Simulation summary

MoRuAl in #107, (110) facet, film thickness 10.4 Å | GGA-PBEsol | E_vac − E_F: 4.7 eV